DFT results

Task: estimate the HSE result for cubic ZnBa₂SbO₆ [Fm-3m] (same cell size and shape as Ba₂MgSbO₆).
Answer: theoretical band gap 0.00 eV

Task: estimate the r²SCANh result for trigonal ZnCd₃S₂Te₂ [P3m1] (pressurized to 6 GPa).
Answer: theoretical band gap 1.14 eV

Task: estimate the HSE03 result for tetragonal BiBaLi [P4/nmm].
Answer: theoretical band gap 0.54 eV

Q: What does HSE give for orthorhombic Pb₆SSe₃Te₂ [Pmm2]?
A: The theoretical band gap is 0.71 eV.

Experimentally, Mg0.5Zn0.5O (alloy) has a band gap of 4.5 eV (film).
Task: estimate the HSE result for orthorhombic ZnMgO₂ [Cmmm] (ε_biax = +1% in the (001) plane, all other strains zero).
Answer: theoretical band gap 3.72 eV

Q: What does HSE03 give for orthorhombic Ta₄Nb₄SiGe₃ [Amm2]?
A: The theoretical band gap is 0.00 eV.

Task: estimate the r²SCAN-L result for BaPdGe3 [I4mm].
Answer: theoretical band gap 0.00 eV

Task: estimate the r²SCAN result for monoclinic InSc₂Y₃N₆ [C2/m] (+2.4% uniaxial strain parallel to [010]).
Answer: theoretical band gap 1.04 eV

Task: estimate the RS-DDH result for orthorhombic Li₃HF₂ [Immm].
Answer: theoretical band gap 9.46 eV

Task: estimate the HSE result for tetragonal Cu₂HfY₃ [P4/mmm].
Answer: theoretical band gap 0.00 eV

Q: What does HSE give for rhombohedral CuGeSbTe [R3m] (same cell size and shape as CuGeAsTe)?
A: The theoretical band gap is 0.00 eV.

Experiment gives GaSb (F-43m) a band gap of 0.7 eV (cubic, 300 K).
Task: estimate the r²SCAN0 result for zinc-blende GaSb.
Answer: theoretical band gap 1.83 eV

Task: estimate the evGW@r²SCAN result for tetragonal MgCs₂H₄ [I4/mmm].
Answer: theoretical band gap 5.88 eV

Task: estimate the r²SCAN result for orthorhombic AlIrS [Pmn2₁].
Answer: theoretical band gap 0.76 eV

Task: estimate the HSE result for orthorhombic Ir₂Ru₄MoW [Amm2].
Answer: theoretical band gap 0.00 eV

Q: What does r²SCAN give for orthorhombic Al₄AsSb₃ [Pmm2] (same cell size and shape as Ga₄AsSb₃)?
A: The theoretical band gap is 1.17 eV.

Task: estimate the HISS result for InSb3STe5 [Pm].
Answer: theoretical band gap 0.48 eV

Task: estimate the AM05 result for orthorhombic RuTi₅ [Cmmm].
Answer: theoretical band gap 0.00 eV

Q: What does HSE give for rhombohedral Zn₂Mg₃S₅ [R3m]?
A: The theoretical band gap is 3.67 eV.

Task: estimate the DD-PBE0 result for Li2TlGaTe4 [I-4].
Answer: theoretical band gap 1.67 eV

Experiment gives GaP0.75As0.25 (alloy, F-43m) a band gap of 2.12 eV (300 K, indirect, single-crystal epitaxial film, optical measurement).
Task: estimate the GGA-PBEsol result for cubic Ga₄P₃As [P-43m].
Answer: theoretical band gap 1.16 eV

Q: What does HSE give for trigonal Al₂Pt₂LaZn [P-3m1]?
A: The theoretical band gap is 0.00 eV.

Task: estimate the PBE0 result for K2NiF4-type SnBa₂O₄.
Answer: theoretical band gap 5.18 eV

Task: estimate the r²SCANh result for rhombohedral TiZr₃S₈ [R-3m].
Answer: theoretical band gap 0.89 eV